DFT results

Task: estimate the r2SCAN result for TiVB4 (P6/mmm).
Answer: bulk modulus 277 GPa

Q: What does r2SCAN+rVV10 give for C14H12Ag2N8S2 (Aea2)?
A: The hole mass (along a) is 1.8 m_e and the hole mass (along c) is 2.5 m_e.

Q: What does r2SCAN give for Al5CuW2 (P4/mmm)?
A: The states at Fermi level with spin-orbit coupling is 0.09 per eV per atom and the cohesive energy with spin-orbit coupling is 4.79 eV/atom.

Task: estimate the HSE06 result for TaZrN (P4/nmm).
Answer: calculated band gap with spin-orbit coupling 0.00 eV

Task: estimate the r2SCAN result for ScHf5Zr3 (P63/mcm).
Answer: mean Bader basin volume (Sc) 12.8 Å³, mean Bader basin volume (Hf) 24.2 Å³ and mean Bader basin volume (Zr) 22.6 Å³

Task: estimate the HSE06 result for Mn3O2F4 (P-1).
Answer: calculated band gap 1.49 eV

Task: estimate the r2SCAN result for BaNiIr2 (R-3m).
Answer: field gradient Vzz (Ba) -20.1 ×10²¹ V/m², field gradient's asymmetry (Ba) 0.00, quadrupole coupling size (Ba) 115 MHz, highest NQR line (Ba) 57.3 MHz, field gradient Vzz (Ni) -1.95 ×10²¹ V/m² and field gradient's asymmetry (Ni) 0.00

Task: estimate the r2SCAN+U result for RbLaPuBr6 (P-31c).
Answer: calculated band gap 0.67 eV

Q: What does r2SCAN give for AlNiCoSc (F-43m)?
A: The colour CIELAB (L*) is 76, the colour CIELAB (a*) is 0.00, the colour CIELAB (b*) is 7 and the colour CIELAB (C*) is 7.

Q: What does r2SCAN give for NbTaGe (Fmmm)?
A: The unscreened plasma energy of free electrons is 3.46 eV, the least unscreened plasma energy over polarisations is 3.03 eV, the lowest plasmon is 20.13 eV, the sunlight absorbed by an opaque piece is 44 %, the daylight through a 10 nm film is 19 % and the width of hyperbolic range is 0.00 eV.

Task: estimate the r2SCAN+rVV10 result for Y6GeAs2Te3 (C2/m).
Answer: band centre from the Fermi level (filled shells, As 4s) -11.35 eV, electrons per atom (filled shells, As 4p) 4.0, band centre from the Fermi level (filled shells, As 4p) -3.27 eV, electrons per atom (filled shells, Te 5s) 1.6, band centre from the Fermi level (filled shells, Te 5s) -12.43 eV and electrons per atom (filled shells, Te 5p) 4.6

Task: estimate the r2SCAN result for AlRhSc2 (Fm-3m).
Answer: electrons per atom (filled shells, Sc 3d) 1.8, band centre from the Fermi level (filled shells, Sc 3d) -2.11 eV, electrons per atom (filled shells, Rh 4d) 8.3, band centre from the Fermi level (filled shells, Rh 4d) -2.74 eV, electrons per atom (filled shells, Al 3p) 2.6 and band centre from the Fermi level (filled shells, Al 3p) -2.46 eV

Q: What does r2SCAN give for Sn2GaAu3 (I4/mmm)?
A: The unscreened plasma energy of free electrons is 9.20 eV, the least unscreened plasma energy over polarisations is 9.02 eV, the lowest plasmon is 10.46 eV, the plasmonic quality −ε1/ε2 at 633 nm is 1.2, the sunlight absorbed by an opaque piece is 15 % and the daylight through a 10 nm film is 16 %.

Q: What does r2SCAN+rVV10 give for C6H14Cl4N4 (Pnnm)?
A: The formation energy is -0.41 eV/atom.

Q: What does r2SCAN give for Rb4FrF5 (C2/m)?
A: The electron mass (along b) is 0.42 m_e and the electron mass (across that direction) is 0.46 m_e.

Task: estimate the r2SCAN result for Zn15Rh2La2 (R-3m).
Answer: bulk modulus 93 GPa